DFT results

rhombohedral K2O3Sn2 (space group R-3m); r2SCAN; shear elastic modulus: 24 GPa; modulus of elasticity in tension: 59 GPa
LiSmS2 (space group R-3m); r2SCAN; shear elastic modulus: 27 GPa; modulus of elasticity in tension: 69 GPa
MgN4Ta2 (space group Cmcm); HSE06; computed lowest direct bandgap: 1.84 eV
GeMn (space group P213); r2SCAN; calculated density: 7.38 g/cm³; ΔE vs. competing phases: 88 meV per atom; cohesive energy E_c: 3.62 eV/atom; density of states at the Fermi level: 0.42 per eV per atom